As measured, unstrained InSb (sphalerite, F-43m) has a band gap of 0.17 eV (300 K, direct). At the HSE06 level, InSb (space group No. 63) (+1% biaxial strain parallel to (010)) shows a theoretical electronic band gap of 0.00 eV. At the PBEsol+DMFT level, Ru (-1.6% biaxial strain parallel to (0001)) shows a max. long-lived d moment (PM state) of 0.069 Bohr magnetons, a maximum short-time (τ = 0) d-shell moment of 1.578 Bohr magnetons and a mass enhancement m*/m of 1.179. At the rSCAN level, TaNb3AsP3 (space group No. 8) (at 15 gigapascals) shows a mean density of states in a window of roughly ±0.2 eV centred on E_F of 0.117 states/eV per atom. According to r²SCAN, Sc3SiN2 (space group No. 194) (at 6 gigapascals) has a length of lattice vector a of 3.173 Å, a unit-cell edge length c of 18.42 Å, a mass density of 3.948 g cm⁻³, an average nearest-neighbor distance ⟨d_NN⟩ of 2.294 Å and a ⟨d⟩ from the Si site to its 12 NNs of 2.983 Å. At the r²SCAN level, PbCd2S3 (space group No. 156) shows an orientationally averaged effective hole mass (harmonic average) of 0.852 mₑ. At the RS-DDH level, Sc2VAsO8 (space group Amm2) shows a photon energy at which the absorption coefficient reaches 10 μm⁻¹ of 6.118 eV, a 589 nm reflectivity of 9.450 %, a refractive index n (λ = 589 nm) of 1.888, an Im(ñ) at 589 nm of 0.000, a refractive index n (λ = 193 nm) of 2.613 and an Im(ñ) at 193 nm of 0.410. According to LDA, TaCo5Al4 (space group No. 123) (at 12 gigapascals) has a theoretical electronic band gap of 0.00 eV. According to MS2, In2GaP2As (space group Immm) (at 20 GPa) has a mean density of states in a window of roughly ±0.2 eV centred on E_F of 0.411 states/eV per atom.